aluminium nitride, As at the Al position (AsAl), overall spin moment 0 μB when the defect charge is +2, 1 μB when it is +1 by DD-r2SCAN (remark: one charge is never the lowest (negative U); such values missed their lab check) -> reorganisation energy λ for q = +2, starting at the q = +1 equilibrium geometry 1.84 eV, Huang–Rhys factor for lattice relaxation after the charge-state change +1 → +2, evaluated in charge state +2 22, effective harmonic phonon energy of the q = +2 potential energy curve in the +2/+1 configuration coordinate diagram 80 meV, reorganisation energy λ for q = +1, starting at the q = +2 equilibrium geometry 1.44 eV, Huang–Rhys factor for lattice relaxation after the charge-state change +2 → +1, evaluated in charge state +1 24, effective harmonic phonon energy of the q = +1 potential energy curve in the +2/+1 configuration coordinate diagram 56 meV
indium gallium zinc oxide (P2/m), vacancy-N pair (VZn–NO), no cation disorder, O site with first shell of 2 Ga + 2 Zn at mean distance 1.99 Å, net spin moment 2 μB in charge state +1 and 1 μB in charge state 0 by DFT-r2SCAN (remark: one charge is never the lowest (negative U); from an extrapolated curve; such values missed their lab check) -> reorganisation energy λ for q = 0, starting at the q = +1 equilibrium geometry 1.24 eV, Huang–Rhys factor for lattice relaxation after the charge-state change +1 → 0, evaluated in charge state 0 36
4H-carborundum, vacancy-F pair (VC–FC), C h site and C k site, spin polarization 1 μB at q=+2, 0 μB at q=+1, metastable atomic arrangement at q=+2 by DFT-r2SCAN (remark: it has rearranged away from the named sites; such values missed their lab check) -> reorganisation energy λ for q = +2, starting at the q = +1 equilibrium geometry 0.55 eV, Huang–Rhys factor for lattice relaxation after the charge-state change +1 → +2, evaluated in charge state +2 15, effective harmonic phonon energy of the q = +2 potential energy curve in the +2/+1 configuration coordinate diagram 33 meV, reorganisation energy λ for q = +1, starting at the q = +2 equilibrium geometry 0.53 eV, Huang–Rhys factor for lattice relaxation after the charge-state change +2 → +1, evaluated in charge state +1 13, effective harmonic phonon energy of the q = +1 potential energy curve in the +2/+1 configuration coordinate diagram 35 meV
β-gallium sesquioxide, Pb at the Ga position (PbGa), Ga sublattice position coordinated by 6 O atoms, mean separation 2.00 Å, total spin magnetization 0 μB (charge state +1), 1 μB (charge state 0) by HISS (remark: one charge is never the lowest (negative U); from an extrapolated curve; such values missed their lab check) -> reorganisation energy λ for q = 0, starting at the q = +1 equilibrium geometry 1.34 eV, Huang–Rhys factor for lattice relaxation after the charge-state change +1 → 0, evaluated in charge state 0 32
rutile GeO2 (P42/mnm), Ru on Ge's site, net spin 3 μB at charge +1 and 2 μB at charge 0 by HISS (remark: such values missed their lab check) -> reorganisation energy λ for q = +1, starting at the q = 0 equilibrium geometry 0.78 eV, Huang–Rhys factor for lattice relaxation after the charge-state change 0 → +1, evaluated in charge state +1 11, effective harmonic phonon energy of the q = +1 potential energy curve in the +1/0 configuration coordinate diagram 61 meV, reorganisation energy λ for q = 0, starting at the q = +1 equilibrium geometry 0.79 eV, Huang–Rhys factor for lattice relaxation after the charge-state change +1 → 0, evaluated in charge state 0 11, effective harmonic phonon energy of the q = 0 potential energy curve in the +1/0 configuration coordinate diagram 62 meV
Si2N2O (Cmc21), P on Si's site, net spin 0 μB at charge -1 and 1 μB at charge -2 by HISS (remark: it has rearranged away from the named sites; one charge is never the lowest (negative U); such values missed their lab check) -> reorganisation energy λ for q = -1, starting at the q = -2 equilibrium geometry 2.72 eV
α-beryllium monoxide, B at the Be position (BBe), overall spin moment 0 μB when the defect charge is -1, 1 μB when it is -2 by DFT-HSE06 (remark: it has rearranged away from the named sites; one charge is never the lowest (negative U); such values missed their lab check) -> reorganisation energy λ for q = -1, starting at the q = -2 equilibrium geometry 2.61 eV, Huang–Rhys factor for lattice relaxation after the charge-state change -2 → -1, evaluated in charge state -1 40, effective harmonic phonon energy of the q = -1 potential energy curve in the -1/-2 configuration coordinate diagram 61 meV, effective harmonic phonon energy of the q = -2 potential energy curve in the -1/-2 configuration coordinate diagram 53 meV, emission FWHM at 0 K for hole capture in charge state -2 0.74 eV
ordered Hf0.5Zr0.5O2 (Pc), H-Y pair (H_i–Y_Zr), spin state with total moment 1 μB for defect charge -1 and 0 μB for defect charge -2, metastable form of the defect at charge -2 by HISS (remark: one charge is never the lowest (negative U); such values missed their lab check) -> reorganisation energy λ for q = -1, starting at the q = -2 equilibrium geometry 2.37 eV
elemental silicon, Si-Bi pair (Si_i–Bi_Si), overall spin moment 1 μB when the defect charge is 0, 0 μB when it is -1 by DFT-r2SCAN (remark: it has rearranged away from the named sites; such values missed their lab check) -> reorganisation energy λ for q = 0, starting at the q = -1 equilibrium geometry 0.03 eV, Huang–Rhys factor for lattice relaxation after the charge-state change -1 → 0, evaluated in charge state 0 1.6, effective harmonic phonon energy of the q = 0 potential energy curve in the 0/-1 configuration coordinate diagram 19 meV, reorganisation energy λ for q = -1, starting at the q = 0 equilibrium geometry 0.03 eV, Huang–Rhys factor for lattice relaxation after the charge-state change 0 → -1, evaluated in charge state -1 1.5, effective harmonic phonon energy of the q = -1 potential energy curve in the 0/-1 configuration coordinate diagram 19 meV
baddeleyite (zirconium(IV) oxide), Fe at the Zr position (FeZr), overall spin moment 5 μB when the defect charge is +1, 4 μB when it is 0 by HISS (remark: the spin is unsure; a lower electronic state was found; such values missed their lab check) -> reorganisation energy λ for q = +1, starting at the q = 0 equilibrium geometry 1.44 eV, Huang–Rhys factor for lattice relaxation after the charge-state change 0 → +1, evaluated in charge state +1 38, effective harmonic phonon energy of the q = +1 potential energy curve in the +1/0 configuration coordinate diagram 33 meV, reorganisation energy λ for q = 0, starting at the q = +1 equilibrium geometry 1.46 eV, Huang–Rhys factor for lattice relaxation after the charge-state change +1 → 0, evaluated in charge state 0 38, effective harmonic phonon energy of the q = 0 potential energy curve in the +1/0 configuration coordinate diagram 34 meV
baddeleyite-type hafnium(IV) oxide, Ta-N pair (TaHf–NO), O sublattice position coordinated by 4 Hf atoms, mean separation 2.20 Å, total spin magnetization 0 μB (charge state 0), 1 μB (charge state -1) by DFT-HSE06 (remark: such values missed their lab check) -> reorganisation energy λ for q = 0, starting at the q = -1 equilibrium geometry 0.85 eV, Huang–Rhys factor for lattice relaxation after the charge-state change -1 → 0, evaluated in charge state 0 15, effective harmonic phonon energy of the q = 0 potential energy curve in the 0/-1 configuration coordinate diagram 48 meV, reorganisation energy λ for q = -1, starting at the q = 0 equilibrium geometry 0.78 eV, Huang–Rhys factor for lattice relaxation after the charge-state change 0 → -1, evaluated in charge state -1 14, effective harmonic phonon energy of the q = -1 potential energy curve in the 0/-1 configuration coordinate diagram 45 meV
α-quartz silicon(IV) oxide (P3221), Cu-B pair (Cu_i–B_Si), overall spin moment 0 μB when the defect charge is 0, 1 μB when it is -1 by HISS (remark: one charge is never the lowest (negative U); such values missed their lab check) -> reorganisation energy λ for q = 0, starting at the q = -1 equilibrium geometry 3.25 eV, Huang–Rhys factor for lattice relaxation after the charge-state change -1 → 0, evaluated in charge state 0 84, effective harmonic phonon energy of the q = 0 potential energy curve in the 0/-1 configuration coordinate diagram 36 meV, effective harmonic phonon energy of the q = -1 potential energy curve in the 0/-1 configuration coordinate diagram 33 meV, emission FWHM at 0 K for hole capture in charge state -1 0.76 eV
gallium monoarsenide, vacancy-Be pair (VGa–BeGa), overall spin moment 2 μB when the defect charge is -2, 1 μB when it is -3 by DD-r2SCAN (remark: the pair isn't bound at some charges; from an extrapolated curve; such values missed their lab check) -> reorganisation energy λ for q = -2, starting at the q = -3 equilibrium geometry 0.12 eV, Huang–Rhys factor for lattice relaxation after the charge-state change -3 → -2, evaluated in charge state -2 11
theta-aluminum(III) oxide, Al vacancy defect (VAl), on Al bonded to 4 O at 1.77 Å on average, magnetization 2 μB per cell at charge -1 and 1 μB per cell at charge -2, not the lowest-energy form at charge -1 by DD-r2SCAN (remark: such values missed their lab check) -> reorganisation energy λ for q = -1, starting at the q = -2 equilibrium geometry 1.61 eV, Huang–Rhys factor for lattice relaxation after the charge-state change -2 → -1, evaluated in charge state -1 23, effective harmonic phonon energy of the q = -1 potential energy curve in the -1/-2 configuration coordinate diagram 63 meV, reorganisation energy λ for q = -2, starting at the q = -1 equilibrium geometry 1.70 eV, Huang–Rhys factor for lattice relaxation after the charge-state change -1 → -2, evaluated in charge state -2 23, effective harmonic phonon energy of the q = -2 potential energy curve in the -1/-2 configuration coordinate diagram 68 meV
gallium mononitride, vacancy-Be pair (VN–BeGa), overall spin moment 1 μB when the defect charge is +1, 0 μB when it is 0 by DFT-HSE06 (remark: one charge is never the lowest (negative U); such values missed their lab check) -> reorganisation energy λ for q = +1, starting at the q = 0 equilibrium geometry 0.88 eV, Huang–Rhys factor for lattice relaxation after the charge-state change 0 → +1, evaluated in charge state +1 36, effective harmonic phonon energy of the q = +1 potential energy curve in the +1/0 configuration coordinate diagram 22 meV, reorganisation energy λ for q = 0, starting at the q = +1 equilibrium geometry 0.99 eV, Huang–Rhys factor for lattice relaxation after the charge-state change +1 → 0, evaluated in charge state 0 36, effective harmonic phonon energy of the q = 0 potential energy curve in the +1/0 configuration coordinate diagram 25 meV
ordered Ga0.875Al0.125As (F-43m), Ni at the Ga position (NiGa), ordered-alloy cell, site 4a, As coordination number 4, mean interatomic distance to these As atoms 2.46 Å by DFT-HSE06 (remark: unreliable, as a larger cell changes the relaxation energy greatly; this method missed its lab check on levels) -> relaxation energy E_rel (electron capture, initial charge 0) 0.15 eV, mean phonon energy ħω for electron capture at q = 0 20 meV
cubic diamond (carbon), Tc substitutional (TcC), overall spin moment 1 μB when the defect charge is 0, 0 μB when it is -1 by HISS (remark: such values missed their lab check) -> reorganisation energy λ for q = 0, starting at the q = -1 equilibrium geometry 0.03 eV, Huang–Rhys factor for lattice relaxation after the charge-state change -1 → 0, evaluated in charge state 0 0.31, effective harmonic phonon energy of the q = 0 potential energy curve in the 0/-1 configuration coordinate diagram 90 meV, reorganisation energy λ for q = -1, starting at the q = 0 equilibrium geometry 0.03 eV, Huang–Rhys factor for lattice relaxation after the charge-state change 0 → -1, evaluated in charge state -1 0.32, effective harmonic phonon energy of the q = -1 potential energy curve in the 0/-1 configuration coordinate diagram 92 meV
beta-trisilicon tetranitride, P-P pair (PSi–PSi), overall spin moment 0 μB when the defect charge is +2, 1 μB when it is +1 by HISS (remark: one charge is never the lowest (negative U); the pair isn't bound at some charges; such values missed their lab check) -> reorganisation energy λ for q = +2, starting at the q = +1 equilibrium geometry 2.34 eV, Huang–Rhys factor for lattice relaxation after the charge-state change +1 → +2, evaluated in charge state +2 33, effective harmonic phonon energy of the q = +2 potential energy curve in the +2/+1 configuration coordinate diagram 68 meV, reorganisation energy λ for q = +1, starting at the q = +2 equilibrium geometry 1.31 eV, Huang–Rhys factor for lattice relaxation after the charge-state change +2 → +1, evaluated in charge state +1 24, effective harmonic phonon energy of the q = +1 potential energy curve in the +2/+1 configuration coordinate diagram 50 meV
red copper oxide (Pn-3m), Cl at the O position (ClO), spin state with total moment 1 μB for defect charge 0 and 0 μB for defect charge -1, metastable form of the defect at charge -1 by DD-r2SCAN (remark: it has rearranged away from the named sites; one charge is never the lowest (negative U); such values missed their lab check) -> reorganisation energy λ for q = 0, starting at the q = -1 equilibrium geometry 0.28 eV, Huang–Rhys factor for lattice relaxation after the charge-state change -1 → 0, evaluated in charge state 0 22, effective harmonic phonon energy of the q = 0 potential energy curve in the 0/-1 configuration coordinate diagram 11 meV, reorganisation energy λ for q = -1, starting at the q = 0 equilibrium geometry 0.24 eV, Huang–Rhys factor for lattice relaxation after the charge-state change 0 → -1, evaluated in charge state -1 23, effective harmonic phonon energy of the q = -1 potential energy curve in the 0/-1 configuration coordinate diagram 9 meV
tetragonal strontium titanium trioxide, Zn at the Ti position (ZnTi), overall spin moment 1 μB when the defect charge is -1, 0 μB when it is -2 by DD-r2SCAN (remark: one charge is never the lowest (negative U); depends on the cell's size; may include a distortion of the host itself; from an extrapolated curve; such values missed their lab check) -> reorganisation energy λ for q = -1, starting at the q = -2 equilibrium geometry 1.15 eV, Huang–Rhys factor for lattice relaxation after the charge-state change -2 → -1, evaluated in charge state -1 37
anatase (titanium(IV) oxide), Mn at the Ti position (MnTi), overall spin moment 3 μB when the defect charge is 0, 4 μB when it is -1 by DFT-HSE06 (remark: such values missed their lab check) -> reorganisation energy λ for q = 0, starting at the q = -1 equilibrium geometry 1.11 eV, Huang–Rhys factor for lattice relaxation after the charge-state change -1 → 0, evaluated in charge state 0 19, effective harmonic phonon energy of the q = 0 potential energy curve in the 0/-1 configuration coordinate diagram 53 meV, reorganisation energy λ for q = -1, starting at the q = 0 equilibrium geometry 1.13 eV, Huang–Rhys factor for lattice relaxation after the charge-state change 0 → -1, evaluated in charge state -1 19, effective harmonic phonon energy of the q = -1 potential energy curve in the 0/-1 configuration coordinate diagram 52 meV
magnesium monoxide, H at an interstitial site (H_i), overall spin moment 0 μB when the defect charge is +1, 1 μB when it is 0 by DFT-r2SCAN (remark: one charge is never the lowest (negative U); such values missed their lab check) -> reorganisation energy λ for q = +1, starting at the q = 0 equilibrium geometry 3.55 eV
h-boron nitride, C at the B position (CB), overall spin moment 0 μB when the defect charge is +1, 1 μB when it is 0 by DFT-HSE06 (remark: such values missed their lab check) -> reorganisation energy λ for q = +1, starting at the q = 0 equilibrium geometry 0.58 eV, Huang–Rhys factor for lattice relaxation after the charge-state change 0 → +1, evaluated in charge state +1 5.1, effective harmonic phonon energy of the q = +1 potential energy curve in the +1/0 configuration coordinate diagram 104 meV, reorganisation energy λ for q = 0, starting at the q = +1 equilibrium geometry 0.43 eV, Huang–Rhys factor for lattice relaxation after the charge-state change +1 → 0, evaluated in charge state 0 4.2, effective harmonic phonon energy of the q = 0 potential energy curve in the +1/0 configuration coordinate diagram 88 meV
zinc-blende InP (F-43m), Ta on In's site, net spin 0 μB at charge +2 and 1 μB at charge +1 by HISS (remark: such values missed their lab check) -> reorganisation energy λ for q = +2, starting at the q = +1 equilibrium geometry 0.19 eV, Huang–Rhys factor for lattice relaxation after the charge-state change +1 → +2, evaluated in charge state +2 7.7, effective harmonic phonon energy of the q = +2 potential energy curve in the +2/+1 configuration coordinate diagram 23 meV, reorganisation energy λ for q = +1, starting at the q = +2 equilibrium geometry 0.18 eV, Huang–Rhys factor for lattice relaxation after the charge-state change +2 → +1, evaluated in charge state +1 7.4, effective harmonic phonon energy of the q = +1 potential energy curve in the +2/+1 configuration coordinate diagram 23 meV
CuAu-type In0.5Ga0.5As, Ru at the Ga position (RuGa), overall spin moment 0 μB when the defect charge is +1, 1 μB when it is 0 by DFT-HSE06 (remark: such values missed their lab check) -> reorganisation energy λ for q = +1, starting at the q = 0 equilibrium geometry 0.20 eV, Huang–Rhys factor for lattice relaxation after the charge-state change 0 → +1, evaluated in charge state +1 16, effective harmonic phonon energy of the q = +1 potential energy curve in the +1/0 configuration coordinate diagram 12 meV, reorganisation energy λ for q = 0, starting at the q = +1 equilibrium geometry 0.19 eV, Huang–Rhys factor for lattice relaxation after the charge-state change +1 → 0, evaluated in charge state 0 15, effective harmonic phonon energy of the q = 0 potential energy curve in the +1/0 configuration coordinate diagram 12 meV
bixbyite In2O3 (Ia-3), Ga on In's site next to a vacancy of In, on the In site with 6 O neighbours at a mean 2.19 Å and the In site with 6 O neighbours at a mean 2.19 Å, net spin 1 μB at charge -2 and 0 μB at charge -3, in a metastable form at charge -3 by DFT-HSE06 (remark: one charge is never the lowest (negative U); such values missed their lab check) -> reorganisation energy λ for q = -2, starting at the q = -3 equilibrium geometry 1.09 eV, Huang–Rhys factor for lattice relaxation after the charge-state change -3 → -2, evaluated in charge state -2 36, effective harmonic phonon energy of the q = -2 potential energy curve in the -2/-3 configuration coordinate diagram 27 meV, reorganisation energy λ for q = -3, starting at the q = -2 equilibrium geometry 1.32 eV, Huang–Rhys factor for lattice relaxation after the charge-state change -2 → -3, evaluated in charge state -3 39, effective harmonic phonon energy of the q = -3 potential energy curve in the -2/-3 configuration coordinate diagram 31 meV
zinc telluride, Co at the Zn position (CoZn), overall spin moment 3 μB when the defect charge is 0, 2 μB when it is -1 by HISS (remark: such values missed their lab check) -> reorganisation energy λ for q = 0, starting at the q = -1 equilibrium geometry 0.16 eV, Huang–Rhys factor for lattice relaxation after the charge-state change -1 → 0, evaluated in charge state 0 11, effective harmonic phonon energy of the q = 0 potential energy curve in the 0/-1 configuration coordinate diagram 13 meV, reorganisation energy λ for q = -1, starting at the q = 0 equilibrium geometry 0.16 eV, Huang–Rhys factor for lattice relaxation after the charge-state change 0 → -1, evaluated in charge state -1 11, effective harmonic phonon energy of the q = -1 potential energy curve in the 0/-1 configuration coordinate diagram 13 meV
hafnon (hafnium(IV) silicate), Mn at the Hf position (MnHf), overall spin moment 5 μB when the defect charge is +2, 4 μB when it is +1 by DFT-HSE06 (remark: the spin is unsure; from an extrapolated curve; such values missed their lab check) -> reorganisation energy λ for q = +2, starting at the q = +1 equilibrium geometry 1.28 eV
wurtzite ZnO (P63mc), N on O's site next to a vacancy of Zn, net spin 0 μB at charge +3 and 1 μB at charge +2, in a metastable form at charge +2 by DFT-r2SCAN (remark: it has rearranged away from the named sites; the same atoms are lower as another defect; one charge is never the lowest (negative U); from an extrapolated curve; such values missed their lab check) -> reorganisation energy λ for q = +2, starting at the q = +3 equilibrium geometry 1.20 eV, Huang–Rhys factor for lattice relaxation after the charge-state change +3 → +2, evaluated in charge state +2 37
C-type scandium sesquioxide, N at the O position (NO), overall spin moment 1 μB when the defect charge is 0, 0 μB when it is -1 by DFT-r2SCAN (remark: such values missed their lab check) -> reorganisation energy λ for q = 0, starting at the q = -1 equilibrium geometry 0.99 eV, Huang–Rhys factor for lattice relaxation after the charge-state change -1 → 0, evaluated in charge state 0 18, effective harmonic phonon energy of the q = 0 potential energy curve in the 0/-1 configuration coordinate diagram 49 meV, reorganisation energy λ for q = -1, starting at the q = 0 equilibrium geometry 1.08 eV, Huang–Rhys factor for lattice relaxation after the charge-state change 0 → -1, evaluated in charge state -1 18, effective harmonic phonon energy of the q = -1 potential energy curve in the 0/-1 configuration coordinate diagram 54 meV